Simulation summary

| crystal | system | theory | remark | min(a_pc, b_pc, c_pc) [angstrom] | intermediate axis length of the pseudocubic unit cell [angstrom] | max(a_pc, b_pc, c_pc) [angstrom] |
|---|---|---|---|---|---|---|
| tetragonal (P42/nmc) ZrO2 with Mg on 3.12% of the cation sites and Ta on 6.25% of the cation sites | stress-free, one quasi-random Zr29Ta2MgO64 cell | DFT-r2SCAN | not checked against measurements | 5.081 | 5.081 | 5.228 |
| tetragonal (P42/nmc) HfO2 with uncompensated vacancies on 3.12% of the O sites | clamped to the polar phase's (111) plane at 0% biaxial strain, in its own lowest orientation, Hf32O62 cell | DFT-r2SCAN | not checked against measurements; the tetragonal cell is distorted, and is tetragonal only on average | 5.075 | 5.092 | 5.180 |
| tetragonal (P42/nmc) ZrO2 with Ce on 12.5% of the cation sites, with the dopants clustered on neighbouring sites | stress-free, Zr28Ce4O64 cell | DFT-r2SCAN | - | 5.137 | 5.137 | 5.265 |
| Hf0.5Zr0.5O2 + 6.25 at.% Y (cation basis), orthorhombic Pbca, antipolar, with 1.56% of O sites empty to balance the dopant charge | clamped to the polar phase's (111) plane at +2% biaxial strain, in its own lowest orientation, one quasi-random Hf15Zr15Y2O63 cell | DFT (LDA) | not checked against measurements | 5.035 | 5.081 | 5.237 |
| Ta,N-codoped t-Hf0.5Zr0.5O2 (P42/nmc) with 6.25% Ta on the cation sublattice and 3.12% N on the anion sublattice | stress-free, one quasi-random Hf15Zr15Ta2O62N2 cell | DFT (LDA) | not checked against measurements | 5.015 | 5.017 | 5.113 |
| polar orthorhombic (Pca21) Hf0.5Zr0.5O2 with Ga on 6.25% of the cation sites and compensating vacancies on 1.56% of the O sites | clamped to the polar phase's (001) plane at -1% biaxial strain, in its own lowest orientation, one quasi-random Hf15Zr15Ga2O63 cell | DFT-PBEsol | not checked against measurements | 4.973 | 5.086 | 5.183 |
| yttrium-doped Hf0.5Zr0.5O2, monoclinic P21/c polymorph, 6.25% cation-site substitution, 1.56% of O sites vacant as compensation | stress-free, one quasi-random Hf15Zr15Y2O63 cell | DFT-r2SCAN | - | 5.168 | 5.209 | 5.336 |
| Pbca-phase ZrO2:Si (Si on 6.25% of cation sites) containing uncompensated vacancies on 1.56% of O sites | stress-free, one quasi-random Zr30Si2O63 cell | r2SCAN+rVV10 | not checked against measurements | 5.023 | 5.089 | 5.238 |
| Ti-doped t-HfO2 (P42/nmc, 12.5% Ti on cation sites) | clamped to the polar phase's (111) plane at -2% biaxial strain, in its own lowest orientation, one quasi-random Hf28Ti4O64 cell | DFT-r2SCAN | not checked against measurements; the tetragonal cell is distorted, and is tetragonal only on average | 5.030 | 5.034 | 5.253 |
| ZrO2 + 6.25 at.% Sm (cation basis), orthorhombic Pbca, antipolar, with 1.56% of O sites empty to balance the dopant charge | stress-free, one quasi-random Zr30Sm2O63 cell | DFT (LDA) | not checked against measurements | 5.009 | 5.065 | 5.227 |
| m-Hf0.5Zr0.5O2 (space group P21/c) with substitutional Gd at 3.12% of cation sites and F at 1.56% of anion sites | stress-free, one quasi-random Zr16Hf15GdO63F cell | DFT-HSE06 | not checked against measurements | 5.154 | 5.195 | 5.326 |
| tetragonal (P42/nmc) ZrO2 with Gd on 3.12% of the cation sites and Nb on 3.12% of the cation sites | stress-free, one quasi-random Zr30GdNbO64 cell | DFT (LDA) | not checked against measurements | 5.037 | 5.044 | 5.115 |